DFT results

r²SCAN gives N on O's site in amorphous InGaZnO4 (at an O site originally bonded to Ga at 1.83 Å, Zn at 1.93 Å, Zn at 1.96 Å) (remark: a learned potential made the glass; not checked against measurements, and a related check on crystals missed; the RPA puts such levels lower in energy; one site in one model; includes a lasting rearrangement of the glass) a (+/-) level's depth below the conduction band minimum of 0.85 eV.
HSE06 (relaxed in HSE06) predicts that oxygen vacancy in amorphous indium–zinc oxide (In:Zn atomic ratio 1:1) (averaged across sites) (remark: a learned potential made the glass; not checked against measurements; the RPA puts such levels lower in energy; leaves out sites that trap nothing, so probably too deep for the whole film; some of its traps are shallow in r2SCAN, and may ionise in a larger cell) has a (2+/0) level's depth below the conduction band minimum of -0.24 eV, an energy separation EC − ET for the +2/0 transition, each charge state having made any downhill hop of -0.38 eV and a (+2/0) level depth below EC, both charge states fixed at one site of -0.10 eV.